{"compound": "CaCuGe2Mg", "space_group": "I-4m2", "method": "r²SCAN", "product of resistivity and electron mean free path along the least favourable axis [×10⁻¹⁶ Ω m²]": 25.4}
{"compound": "BBr6Y4", "space_group": "Pbam", "method": "r2SCAN+rVV10", "product of resistivity and electron mean free path along the least favourable axis [×10⁻¹⁶ Ω m²]": 468}
{"compound": "PPtRh", "space_group": "Pcca", "method": "r²SCAN", "product of resistivity and electron mean free path along the least favourable axis [×10⁻¹⁶ Ω m²]": 19.7}
{"compound": "V3Cr2Mn", "space_group": "P4/mmm", "method": "r²SCAN", "product of resistivity and electron mean free path along the least favourable axis [×10⁻¹⁶ Ω m²]": 11.2, "degree of spin polarization of the current [%]": -33}